Computed values

Task: estimate the r2SCAN+rVV10 result for In₂O₂ClBr in #25.
Answer: effective mass of electrons 0.30 m₀

Q: What does r2SCAN give for Ga2AlP3 in P63mc?
A: The effective mass of electrons is 0.34 m₀.

Q: What does vdW-DF give for magnesium metastannate (MgSnO₃) in #99?
A: The effective mass of electrons is 0.22 m₀.

Q: What does LDA give for a nanosheet of hafnium disulfide (HfS₂)?
A: The effective mass of electrons is 0.39 m₀.

Q: What does r2SCAN+D3(BJ) give for Hf3ZrSe8 in C2/m (+2% biaxial strain in the (100) plane) (remark: doubtful)?
A: The effective mass of electrons is 0.57 m₀.

Q: What does PBE give for PbAl₂HfO₆ in #44 ((010) biaxial strain, ε∥ = -3%, ε⊥ = 0)?
A: The effective mass of electrons is 1.03 m₀.

Q: What does PBEsol give for Si₂As₂O in #36?
A: The effective mass of electrons is 0.37 m₀.

Q: What does SCAN give for BaSrHf2O6 in P4/mmm (+3.6% shear strain between [110] and [001])?
A: The effective mass of electrons is 0.48 m₀.

Task: estimate the PBE result for KYTi₂O₆ in #123 (3 GPa) (remark: doubtful).
Answer: effective mass of electrons 0.58 m₀

Task: estimate the PBE result for HfTi3O8 in Cm (+3.6% biaxial strain in the (001) plane).
Answer: effective mass of electrons 0.85 m₀

Task: estimate the PBE result for baddeleyite (zirconia) (-1.5% isotropic strain within the (010) plane).
Answer: effective mass of electrons 1.28 m₀

Task: estimate the optB88-vdW result for spinel CdAl2S4 in Fd-3m.
Answer: effective mass of electrons 0.17 m₀